{"compound": "cubic Au4Ca3Cd", "space_group": "No. 229", "method": "r²SCAN", "ΔH_f [eV atom⁻¹]": -0.66}
{"compound": "tetragonal LaRbTe4", "space_group": "No. 125", "method": "r²SCAN", "theoretical band-gap energy [eV]": 0.74}
{"compound": "rhombohedral F6FeNaPd", "space_group": "No. 146", "method": "r²SCAN+rVV10", "net magnetic moment μ [μB per atom]": 0.33}
{"compound": "Lu2Hf2O7", "space_group": "P1", "system": "no spin", "method": "r²SCAN", "ΔH_f [eV atom⁻¹]": -3.81}